Simulation summary

We ran r2SCAN molecular dynamics on the recoil ejection of O from the surface of fluorinated In2O3(111) (bixbyite) with 3.4 μ-F per nm² (6.958 eV O recoil perpendicular to and away from the surface, site 0.63 Å below the outermost atom, 3 O–In surface bonds, cell area 1.78 nm², 0 K, one run) and found that its height of the O atom above its initial position at 5.99 fs is 0.54 Å, its height of the O atom above its initial position at 12.8 fs is 1.07 Å, its height of the O atom above its initial position at 20.12 fs is 1.50 Å, its height of the O atom above its initial position at 31.84 fs is 2.02 Å, its height of the O atom above its initial position at 46.86 fs is 2.53 Å and its height of the O atom above its initial position at 67.73 fs is 3.06 Å.